{"compound": "α-cristobalite SiO2(101) surface with 4.9 single silanol groups per nm²", "system": "surface O atom (bonded to H and Si, and to Hf of the adsorbate; level with the adsorbate-free surface's top heavy atom) beside the adsorbed product of the step O-H* + Hf(OiPr)4 → O-Hf(OiPr)3* + iPrOH, coverage 0.61 per nm²", "method": "PBEsol ΔSCF on r2SCAN+rVV10 geometries", "remark": "its lab check passed, but had no case like this; the product may have lower forms", "core-level O 1s binding energy (from the vacuum level of the adsorbate-free surface, calibrated to one measured line) [eV]": 539.19, "core-level O 1s binding-energy shift (relative to the substrate's own line) [eV]": 1.25}